{"formula": "CuHg2BSe2S2", "sg": "P1", "xc": "DFT (PBEsol)", "mixing enthalpy with respect to I-4 CuHg2BS4 and I-4 CuHg2BSe4 [meV per atom]": -0.152}